compound, symmetry, system, method, remark, E_form [eV]
orthorhombic YScN2, Pmm2, "neutral Sc antisite on the Y site (site 3 of 4), 32-atom cell, from the pure elements", r²SCAN, -, -0.35
hexagonal Sc3Pd2NiSn3, P-62m, "neutral vacancy on the Sc sublattice, 27-atom cell, from the pure elements", r2SCAN+SOC, doubtful: it includes the strain energy of another functional's geometry, 2.76
monoclinic Cd3HgZn2Te6, Pm, "neutral vacancy on the Te sublattice (next to 2 Cd, 1 Hg and 1 Zn), 24-atom cell, from the pure elements", mBEEF, doubtful: it includes the strain energy of another functional's geometry, 1.97
orthorhombic AuNbS3, Cmcm, "neutral vacancy on the Au sublattice, 30-atom cell, from the pure elements", OFR2, doubtful: it includes the strain energy of another functional's geometry, 0.45